Computed values

## GeSe glass, reaction Ge-Ge + H2O → Ge-OH + H-Ge of one molecule with one Ge-Ge bond, at one 2.65 Å bond picked for a low transition state, with the attacked Ge bonded to 2 Se and 2 Ge, and the leaving Ge to 2 Se and 2 Ge at angles of 99°, 108° and 140° to the bond, in the product
r²SCAN+rVV10 results
remark: a learned potential made the glass
distance between the attacked and leaving Ge atoms: 4.27 Å
d(Ge–O) between the attacked atom and the O from the molecule: 1.83 Å
distance between the O of the molecule and the transferred H: 1.61 Å
distance of the transferred hydrogen atom from the leaving germanium atom: 1.55 Å